Computed values

Sr2MgPd4In3 (P-4m2, no. 115) by DFT (r2SCAN) => mean Bader atomic volume of strontium 20.2 Å^3, mean Bader atomic volume of magnesium 8.2 Å^3, mean Bader atomic volume of palladium 28.5 Å^3, mean Bader atomic volume of indium 23.4 Å^3
Li3BiO(OH)4·2H2O (P-1, no. 2) by r²SCAN+rVV10 => n(H 1s) per atom summed over filled states 0.3, occupied H 1s band centre relative to the VBM -6.44 eV
SrLa3Fe (Pm-3m, no. 221) by DFT (r2SCAN) => average Fe spin magnetic moment within the atomic sphere 1.77 Bohr magnetons
SrAgInSn2 (I-4m2, no. 119) by DFT (r2SCAN) => n(Sn 5s) per atom summed over filled states 1.4, occupied Sn 5s band centre relative to EF -7.97 eV, n(Sn 5p) per atom summed over filled states 3.2, occupied Sn 5p band centre relative to EF -3.03 eV
InGeF5 (Immm) by DFT (r2SCAN) => hole effective mass along the a axis 0.84 mₑ, hole mass parallel to the c-axis 1.4 mₑ, effective mass of holes in the b direction 9.3 mₑ
CaCuSiO4·H2O (P21/c) by DFT (r2SCAN) => hole effective mass at 13° from [10−1] 14 mₑ, hole effective mass at 9° from [101] 29 mₑ, effective mass of holes in the b direction 38 mₑ
GaC3H7S2 (P-1) by r²SCAN+rVV10 shifted to the HSE06 gap => direct-transition absorption onset at α = 1 × 10⁴ cm⁻¹ 5.07 eV, theoretical E_onset − Eg 0.49 eV, direct-transition absorption onset at α = 10 × 10⁴ cm⁻¹ 5.91 eV, absorption coefficient at 589 nm from direct transitions 0.00 per μm, ideal solar cell efficiency for a 0.5 μm thick absorber with direct absorption only 0.0 %
tetragonal Fe3B (I-4, no. 82) by DFT (r2SCAN) => net magnetization 1.8 μB per atom
Nb4B3C2 (Cmcm, no. 63) by DFT (r2SCAN) => Re(ε) at 633 nm 4.0, optical dielectric constant (imaginary part, 633 nm) 37
WCr2Pt8 (Immm) by DFT (r2SCAN) => density of states at the Fermi level 0.54 per eV per atom
Y2MoO4(SeO3)2 (P-1) by DFT (r2SCAN) => energy separation between the two highest valence bands 0.01 eV
Fe2NbGa (P4/mmm) by DFT (r2SCAN) => maximum local spin magnetic moment μ_spin within a sphere 2.30 Bohr magnetons, stabilization energy of the best altermagnetic state over the best competing magnetic state -109 meV per magnetic atom
Zr2CuGeSi3 (Cmcm, no. 63) by DFT (r2SCAN) => density of states at the Fermi level 0.27 per eV per atom
Tl4PbBr6 (R-3c, no. 167) by r²SCAN+rVV10 => energy above hull (E_hull) 29 meV per atom, cohesive energy of the solid 2.91 eV per atom, crystallographic density Dx 6.63 g/cc, SOC-corrected formation energy -0.875 eV per atom
SbCl2F5 (P-1) by r²SCAN+rVV10 shifted to the HSE06 gap => refractive index n (λ → ∞) 1.52, ε_inf 2.32, n(589 nm) 1.54, long-wavelength birefringence 0.192, birefringence value (Δn) at λ = 589 nm 0.203, V-number 40
CaLa3Ag2 (Pmc21) by DFT (r2SCAN) => density of states at the Fermi level 1.08 per eV per atom
YCu2Al (R-3m, no. 166) by DFT (r2SCAN) => density of states at the Fermi level 0.35 per eV per atom
KErP4O12 (P2_1, no. 4) by DFT (r2SCAN) (remark: 4f levels left out) => energy above hull (E_hull) 5 meV per atom, crystallographic density Dx 3.72 g/cc
KLiMnS2 (I-4m2, no. 119) by DFT (r2SCAN) => mean Bader atomic volume of potassium 22.0 Å^3, mean Bader atomic volume of lithium 3.2 Å^3, mean Bader atomic volume of manganese 13.8 Å^3, mean Bader atomic volume of sulfur 33.7 Å^3
K2TcBr2Cl4 (C2/m) by r²SCAN+rVV10 shifted to the HSE06 gap => refractive index n (λ → ∞) 1.95, ε_inf 3.79, n(589 nm) 2.04, long-wavelength birefringence 0.098, birefringence value (Δn) at λ = 589 nm 0.133, V-number 12
BaZnOS (P3m1) by DFT (r2SCAN) => absolute value of the nuclear quadrupole coupling constant of zinc 20.1 MHz, highest nuclear quadrupole resonance frequency of zinc 6.03 MHz, Vzz(O) 6.38 ×10²¹ V/m², EFG asymmetry (O) 0.00, absolute value of the nuclear quadrupole coupling constant of oxygen 3.95 MHz, highest nuclear quadrupole resonance frequency of oxygen 1.18 MHz
VIr2Zn (P4/mmm, no. 123) by DFT (r2SCAN) => PDOS(EF) of vanadium 3d orbitals per eV per atom of V 0.93, PDOS(EF) of iridium 5d orbitals per eV per atom of Ir 0.45, PDOS(EF) of zinc 3d orbitals per eV per atom of Zn 0.014
MgPt2Zn2 (C2/m, no. 12) by DFT (r2SCAN) => imaginary part of the dielectric constant due to interband transitions at 3 eV 11, imaginary part of the dielectric constant due to interband transitions at 5 eV 6.8
Ge2ON2 (Cmc2_1, no. 36) by DFT (r2SCAN) => n(N 2p) per atom summed over filled states 4.4, occupied N 2p band centre relative to the VBM -3.00 eV